First-principles data

crystal	symmetry	system	functional	remark	result	observed
AlTi5	Cmmm	-	r2SCAN+D3(BJ)-ATM	-	atomic volume 17 Å^3/atom	-
Cr2P2O7	C2/m	-	PBEsol+DMFT	not the ground state	calculated E_gap 3.6 eV	-
rubidium niobate	R3m	-	r2SCAN0	-	calculated E_gap 5.1 eV	-
Cd4SnSe5	I-4	-	r2SCAN+SOC	-	atomic volume 31 Å^3/atom	-
PtNiCuAl3	P3m1	-1.2% uniaxial strain along [1-100]	DFT (r2SCAN)	-	electronic density of states near the Fermi level (within about 0.2 eV) 0.241 states/eV per atom; ħω_p (directional average) 6.058 eV; ⟨ρλ⟩ (orientational average) 12.07 10⁻¹⁶ Ω m²; uniaxial tensile stress (negative in compression) -1.857 GPa	-
HfAlSe	P4/nmm	-	DFT (PBEsol)	-	minimum optical phonon frequency ω_min at the Γ point (imaginary modes negative) 82.02 cm^-1	-
ZnBe3Te4	P-43m	-	WC	without LO-TO splitting	maximum zone-center phonon frequency (no LO-TO splitting) 501 cm^-1	-
AlIn2NSb2	P3m1	-	DFT (PBEsol)	without LO-TO splitting	maximum zone-center phonon frequency (no LO-TO splitting) 666 cm^-1	-
Mg4S2SeTe	I-42m	-	SevenNet-l3i5 (machine-learned potential)	-	K0 44 GPa	-
NbSi2C3	I-4m2	-	DFT (PBEsol)	-	atomic volume 12 Å^3/atom	-
half-Heusler TiPtGe	F-43m	+2% uniaxial strain along [001]	DFT (LDA)	-	minimum optical phonon frequency ω_min at the Γ point (imaginary modes negative) 198.2 cm^-1	-
Mo4N3	I4/mmm	-	DFT (r2SCAN)	-	electronic density of states near the Fermi level (within about 0.2 eV) 0.906 states/eV per atom	-
TiBaAs2	P63/mmc	-	HISS	-	calculated E_gap 0.0 eV	-
PbGe2Br6	C2/m	-	DFT (LDA)	-	calculated E_gap 2.0 eV	-
ordered Mo0.5W0.5V2	F-43m	-	hybrid DFT (HSE06)	-	K0 252 GPa	-
V3ZrB4	Pmm2	-	hybrid DFT (HSE06)	doubtful: it includes the strain energy of another functional's geometry	formation energy -0.8 eV/atom	-
B3 beryllium sulfide	-	(111) in-plane biaxial strain of -1%	WC	-	atomic volume 14 Å^3/atom	-
Al2CaC2	P-3m1	-	DFT (r2SCAN)	-	electron band mass 0.39 m_e	-
ordered Sn0.6Si0.3Ge0.1	R3m	under 1.5 GPa pressure	hybrid DFT (HSE06)	-	atomic volume 28 Å^3/atom	-
SnLa2Se	P4/mmm	-	MACE-MPA-0 (machine-learned potential)	-	elastic stiffness c44 22.71 GPa; Poisson's ratio (Hill) 0.269; longitudinal wave velocity of the polycrystalline aggregate 3.925 km/s; speed of sound (shear waves, polycrystal) 2.206 km/s; Debye temperature from elastic constants 229.8 K	-
Sn3PtS8	R-3m	-	DFT (PBEsol)	-	atomic volume 23 Å^3/atom	-
Ti6C3N2	C2/m	-	PET-OMAD-S (machine-learned potential)	-	minimum optical phonon frequency ω_min at the Γ point (imaginary modes negative) 256.4 cm^-1	-
GeSbTe3	R3m	uniaxial strain ∥ [1-100]: -1.6%	r2SCAN+rVV10	-	minimum optical phonon frequency ω_min at the Γ point (imaginary modes negative) 40.46 cm^-1	-
Cu3Pd	I4/mmm	-	DFT (PBEsol)	-	electron-phonon resistivity at 300 K 2 micro-ohm cm	-
LaFClI	R3m	-	r2SCAN+D3(BJ)	doubtful	mh* (harmonic average over directions) 0.891 m_e	-
Mn6N	P-31m	(0001) in-plane biaxial strain of +0.8%	WC	-	electronic density of states near the Fermi level (within about 0.2 eV) 1.081 states/eV per atom	-
Ca2SeH2	P-3m1	-	DFT (LDA)	without LO-TO splitting	maximum zone-center phonon frequency (no LO-TO splitting) 966 cm^-1	-
Au4Mn	I4/m	-	DFT (r2SCAN)	-	electronic density of states near the Fermi level (within about 0.2 eV) 0.288 states/eV per atom; spin polarisation of the electronic states near the Fermi level -6.40 %; maximum local spin moment 4.360 μB	ordered moment = 4.15 μB (for Mn)
GaAlRu3W	I4/mmm	-	PET-MAD-S 1.6 (machine-learned potential)	-	atomic volume 14 Å^3/atom	-
PbGeO4	I41md	-	DFT (r2SCAN)	-	formation energy -1.3 eV/atom	-
BaAgSn	Imm2	-	DFT (PBEsol)	doubtful	electron-phonon resistivity at 300 K 56 micro-ohm cm	-
HgLiFrTe2	I-4m2	-	DFT (r2SCAN)	-	atomic volume 35 Å^3/atom	-